MoNb₂CN₂ (P3m1)
functional: PBEsol
D(E) averaged from about 0.2 eV below to about 0.2 eV above E_F: 0.474 states/eV per atom

Fe₉CoPtPd (Pm), +0.8% [001] uniaxial strain
functional: PBEsol
magnetic moment per atom: 2.20 μB per atom

InScO₃ (P6₃/mmc), (0001)-plane biaxial strain: +0.75%
functional: MACE-MPA-0 (machine-learned potential)
energy relative to the unstrained structure: 1.404 meV/atom
average in-plane stress (tensile positive): 2.244 GPa

Sr2BiTaO6 (Pmm2)
functional: LDA
V/N: 16.1 Å³/atom